Calculated properties

LAK on r2SCAN geometries gives a Zn atom (bonded to 4 O; 3.42 Å from the defect) at an O vacancy holding two H (charge +2; as one H on metal and a hydroxyl; the missing O was bonded to 2 Ga and 1 Zn; nearest metals Ga at 1.8 Å, Ga at 1.9 Å, Zn at 2.3 Å, Zn at 2.7 Å and Zn at 3.6 Å) in gallium zinc oxide (amorphous, 1 Ga per 2 Zn) (remark: such values missed their lab check; a learned potential made the glass) a QCC C_Q for Zn-67 of -17.7 MHz.
LAK on r2SCAN geometries predicts that a Zn atom (bonded to 4 O; 3.72 Å from the defect) at an O vacancy holding two H (charge 0; as two H on metals; the missing O was bonded to 2 In and 2 Zn; nearest metals In at 2.2 Å, In at 2.2 Å, Zn at 2.6 Å, Zn at 3.1 Å and In at 3.7 Å) in amorphous mixed oxide of indium, gallium and zinc in the atomic proportions 2:1:2 (remark: such values missed their lab check; a learned potential made the glass) has a QCC C_Q for Zn-67 of 34.6 MHz.
LAK on r2SCAN geometries predicts that a Zn atom (bonded to 4 O; 2.47 Å from the defect) at an O vacancy holding two H (charge +2; as one H on metal and a hydroxyl; the missing O was bonded to 1 In and 3 Zn; nearest metals Zn at 2.0 Å, Zn at 2.0 Å, In at 2.1 Å, Zn at 2.4 Å and Zn at 3.6 Å) in amorphous mixed oxide of indium, gallium and zinc in the atomic proportions 1:1:2 (remark: such values missed their lab check; a learned potential made the glass) has a QCC C_Q for Zn-67 of -11.0 MHz.
HSE06 on r2SCAN geometries predicts that a Zn atom (bonded to 4 O at 1.89 to 2.05 Å) in amorphous mixed oxide of indium, gallium and zinc in the atomic proportions 2:1:1 (defect-free, melt-quenched sample 6) (remark: such values missed their lab check; a learned potential made the glass) has a QCC C_Q for Zn-67 of 28.7 MHz.
LAK on r2SCAN geometries predicts that a Zn atom (with a share of the trapped electrons; neighbours O at 1.90, 1.94 and 2.19 Å; nearest metal In at 2.72 Å; 1.76 Å from the defect) at an O vacancy holding one H (charge -1; as H on metal; the missing O was bonded to 3 In and 1 Zn; nearest metals Zn at 1.8 Å, In at 1.8 Å, In at 2.2 Å, Zn at 2.9 Å and In at 3.2 Å) in indium zinc oxide (amorphous, 2 In per 1 Zn) (remark: such values missed their lab check; a learned potential made the glass; it may ionize in a larger cell; metals trap two of the electrons, and in HSE06 such forms are almost never as stable as charge +1) has a QCC C_Q for Zn-67 of 27.2 MHz and a quadrupolar asymmetry parameter ηQ of 0.57.
r2SCAN with semicore states gives a Zn atom (bonded to 4 O at 1.91 to 2.03 Å) in amorphous mixed oxide of indium, gallium and zinc in the atomic proportions 1:1:4 (defect-free, melt-quenched sample 2) (remark: such values missed their lab check; a learned potential made the glass) a QCC C_Q for Zn-67 of -21.1 MHz.
HSE06 on r2SCAN geometries gives a Zn atom (bonded to 4 O; 3.82 Å from the defect) at interstitial H (charge -1; as a hydroxyl; nearest metals Zn at 2.6 Å, Zn at 2.7 Å, In at 2.7 Å, In at 2.9 Å and Zn at 3.4 Å) in amorphous InGaZnO4 (remark: such values missed their lab check; a learned potential made the glass; it may ionize in a larger cell; metals trap two of the electrons, and in HSE06 such forms are almost never as stable as charge +1) a QCC C_Q for Zn-67 of 19.3 MHz.
HSE06 on r2SCAN geometries predicts that a Zn atom (bonded to 4 O; 3.36 Å from the defect) at interstitial H (charge -1; as H on metal; nearest metals Zn at 1.7 Å, Zn at 2.1 Å, Ga at 2.5 Å, In at 3.2 Å and Zn at 3.4 Å) in amorphous mixed oxide of indium, gallium and zinc in the atomic proportions 1:3:2 (remark: such values missed their lab check; a learned potential made the glass; usually not the lowest form at this charge) has a QCC C_Q for Zn-67 of 25.0 MHz.
HSE06 on r2SCAN geometries gives a Zn atom (bonded to 4 O at 1.89 to 1.98 Å) in amorphous In-Zn oxide (In:Zn = 1:5) (defect-free, quenched sample 1) (remark: such values missed their lab check; a learned potential made the glass) a QCC C_Q for Zn-67 of -13.8 MHz.
HSE06 on r2SCAN geometries predicts that a Zn atom (bonded to 5 O; to 4 O without the defect; 3.89 Å from the defect) at interstitial H (charge -1; as H on metal; nearest metals In at 1.9 Å, In at 1.9 Å, In at 2.8 Å, Zn at 3.0 Å and Zn at 3.2 Å) in amorphous In-Ga-Zn oxide (In:Ga:Zn = 5:1:6) (remark: such values missed their lab check; a learned potential made the glass; usually not the lowest form at this charge) has a QCC C_Q for Zn-67 of -18.5 MHz.
LAK on r2SCAN geometries predicts that a Zn atom (bonded to 4 O; 2.77 Å from the defect) at interstitial H (charge -1; as H on metal; nearest metals In at 1.8 Å, Zn at 2.1 Å, In at 2.6 Å, Zn at 2.8 Å and In at 3.0 Å) in amorphous In-Ga-Zn oxide (In:Ga:Zn = 4:1:1) (remark: such values missed their lab check; a learned potential made the glass; usually not the lowest form at this charge) has a QCC C_Q for Zn-67 of 18.2 MHz.
r2SCAN with semicore states gives a Zn atom (bonded to 4 O at 1.87 to 2.02 Å) in gallium zinc oxide (amorphous, 1 Ga per 1 Zn) (defect-free, melt-quenched sample 1) (remark: such values missed their lab check; a learned potential made the glass) a QCC C_Q for Zn-67 of -18.8 MHz.
r2SCAN predicts that a Zn atom (bonded to 4 O; 2.81 Å from the defect) at interstitial H (charge +1; as a hydroxyl; nearest metals Zn at 2.4 Å, Zn at 2.4 Å, Zn at 2.6 Å, Zn at 2.8 Å and Zn at 2.8 Å) in gallium zinc oxide (amorphous, 1 Ga per 5 Zn) (remark: such values missed their lab check; a learned potential made the glass; includes a lasting rearrangement of the glass) has a QCC C_Q for Zn-67 of -22.4 MHz and a quadrupolar asymmetry parameter ηQ of 0.27.
r2SCAN predicts that a Zn atom (bonded to 4 O at 1.92 to 2.11 Å) (the higher in coupling of 2 such) in amorphous In-Zn oxide (In:Zn = 1:2) (defect-free, quenched sample 1) (remark: such values missed their lab check; a learned potential made the glass) has a QCC C_Q for Zn-67 of 17.4 MHz and a quadrupolar asymmetry parameter ηQ of 0.84.
HSE06 on r2SCAN geometries gives a Zn atom (bonded to 5 O at 1.99 to 2.38 Å) in gallium zinc oxide (amorphous, 5 Ga per 1 Zn) (defect-free, melt-quenched sample 2) (remark: such values missed their lab check; a learned potential made the glass; the sign means little, as η is near 1) a QCC C_Q for Zn-67 of -11.5 MHz.
HSE06 on r2SCAN geometries gives a Zn atom (bonded to 4 O; 2.75 Å from the defect) at interstitial H (charge -1; as a hydroxyl; nearest metals Zn at 2.5 Å, In at 2.7 Å, Zn at 2.7 Å, In at 3.0 Å and Ga at 3.1 Å) in amorphous mixed oxide of indium, gallium and zinc in the atomic proportions 2:2:1 (remark: such values missed their lab check; a learned potential made the glass; metals trap two of the electrons, and in HSE06 such forms are almost never as stable as charge +1) a QCC C_Q for Zn-67 of 13.9 MHz.
LAK on r2SCAN geometries predicts that a Zn atom (bonded to 4 O at 1.89 to 2.02 Å) in amorphous In-Ga-Zn oxide (In:Ga:Zn = 4:2:3) (defect-free, quenched sample 4) (remark: such values missed their lab check; a learned potential made the glass) has a QCC C_Q for Zn-67 of -19.6 MHz.
r2SCAN predicts that a Zn atom (bonded to 5 O at 2.03 to 2.15 Å) in amorphous mixed oxide of indium, gallium and zinc in the atomic proportions 3:1:1 (defect-free, melt-quenched sample 1) (remark: such values missed their lab check; a learned potential made the glass) has a QCC C_Q for Zn-67 of 18.2 MHz and a quadrupolar asymmetry parameter ηQ of 0.17.
r2SCAN with semicore states gives a Zn atom (bonded to 5 O at 2.01 to 2.16 Å) (the lower in coupling of 2 such) in amorphous mixed oxide of indium, gallium and zinc in the atomic proportions 1:3:6 (defect-free, melt-quenched sample 4) (remark: such values missed their lab check; a learned potential made the glass) a QCC C_Q for Zn-67 of 14.3 MHz.
HSE06 on r2SCAN geometries gives a Zn atom (bonded to 5 O at 1.90 to 2.43 Å) in amorphous mixed oxide of indium, gallium and zinc in the atomic proportions 1:4:1 (defect-free, melt-quenched sample 2) (remark: such values missed their lab check; a learned potential made the glass) a QCC C_Q for Zn-67 of -8.2 MHz.
LAK on r2SCAN geometries gives a Zn atom (bonded to 4 O; 3.52 Å from the defect) at an O vacancy holding one H (charge +1; as H on metal; the missing O was bonded to 2 In and 1 Zn; nearest metals Zn at 1.8 Å, In at 2.0 Å, In at 2.3 Å, In at 3.3 Å and Zn at 3.5 Å) in amorphous mixed oxide of indium, gallium and zinc in the atomic proportions 2:1:3 (remark: such values missed their lab check; a learned potential made the glass) a QCC C_Q for Zn-67 of 24.1 MHz.
HSE06 on r2SCAN geometries predicts that a Zn atom (bonded to 4 O; 3.39 Å from the defect) at an O vacancy holding two H (charge +2; as one H on metal and a hydroxyl; the missing O was bonded to 2 In and 1 Ga; nearest metals In at 2.1 Å, In at 2.4 Å, Ga at 2.4 Å, Ga at 3.2 Å and Zn at 3.5 Å) in amorphous mixed oxide of indium, gallium and zinc in the atomic proportions 3:1:2 (remark: such values missed their lab check; a learned potential made the glass; the sign means little, as η is near 1) has a QCC C_Q for Zn-67 of -27.9 MHz.
LAK on r2SCAN geometries predicts that a Zn atom (bonded to 3 O; to 4 O without the defect; 2.54 Å from the defect) at an O vacancy (charge +2; the missing O was bonded to 1 Ga and 2 Zn; nearest metals Zn at 2.4 Å, Zn at 2.5 Å, Ga at 2.7 Å, In at 2.9 Å and Ga at 3.4 Å) in amorphous mixed oxide of indium, gallium and zinc in the atomic proportions 5:1:3 (remark: such values missed their lab check; a learned potential made the glass) has a QCC C_Q for Zn-67 of 58.3 MHz.
HSE06 on r2SCAN geometries predicts that a Zn atom (bonded to 4 O; to 5 O without the defect; 2.46 Å from the defect) at interstitial H (charge -1; as a hydroxyl; nearest metals Zn at 2.4 Å, Zn at 2.5 Å, In at 2.7 Å, In at 2.7 Å and In at 3.5 Å) in indium zinc oxide (amorphous, 5 In per 1 Zn) (remark: such values missed their lab check; a learned potential made the glass; it may ionize in a larger cell; metals trap two of the electrons, and in HSE06 such forms are almost never as stable as charge +1; includes a lasting rearrangement of the glass) has a QCC C_Q for Zn-67 of 36.2 MHz.
r2SCAN predicts that a Zn atom (bonded to 4 O at 1.92 to 2.03 Å) in indium zinc oxide (amorphous, 1 In per 3 Zn) (defect-free, melt-quenched sample 4) (remark: such values missed their lab check; a learned potential made the glass) has a QCC C_Q for Zn-67 of -13.9 MHz and a quadrupolar asymmetry parameter ηQ of 0.57.
LAK on r2SCAN geometries predicts that a Zn atom (bonded to 4 O and 2 H; to 4 O without the defect; 1.89 Å from the defect) at an O vacancy holding two H (charge 0; as two H on metals; the missing O was bonded to 2 In, 1 Ga and 1 Zn; nearest metals Zn at 1.9 Å, Ga at 2.1 Å, In at 2.5 Å, In at 3.1 Å and In at 3.6 Å) in amorphous mixed oxide of indium, gallium and zinc in the atomic proportions 3:2:1 (remark: such values missed their lab check; a learned potential made the glass) has a QCC C_Q for Zn-67 of 17.6 MHz.